| compound | symmetry | system | method | remark | result |
|---|---|---|---|---|---|
| indium aluminum antimonide In₆AlSb₇ | R3m, #160 | - | DFT-r2SCAN | doubtful: the gap is so narrow that the bands may be inverted | CBM effective mass 0.02 m0 |
| La4PdAg3 | Pmm2 | +1.5% biaxial strain in the (001) plane | LDA (VWN) | - | average DOS within approximately ±0.2 eV of the Fermi level 1.008 states/eV per atom |
| KClF₆ | R3̄m, #166 | +0.8% biaxial strain in the (11-20) plane | DFT-PBEsol | doubtful | reciprocal of the direction-averaged inverse hole effective mass 4.599 m0 |
| Sr₄AuHg₃ intermetallic | Pmm2, #25 | - | DFT-PBEsol | doubtful: it relaxed to a cell whose proportions differ from the given one's by over 8% | ΔHf -0.59 eV per atom |
| Co₂IrNi₃Ga₂ intermetallic | P4̄m2, #115 | - | r²SCAN+rVV10 | - | total magnetic moment per atom 0.58 μ_B/atom |
| HgAsP | P3m1 | - | RPA@r²SCAN | doubtful: it includes the strain energy of another functional's geometry | ΔHf 0.07 eV per atom |
| Rb2AgCl | Cmcm | - | SevenNet-0 (machine-learned potential) | - | shear modulus (VRH average) 8.36 GPa; Hill Young's modulus EH 19.71 GPa; Voigt-Reuss-Hill Poisson ratio ν_VRH 0.179; longitudinal sound speed in the polycrystalline material 2.665 km s⁻¹; shear sound speed (polycrystalline) 1.666 km s⁻¹; elastic-constant Debye temperature TD 155.6 K |
| PdPtSi | P4/nmm | - | DFT-r2SCAN | - | computed band-gap energy 0.00 eV |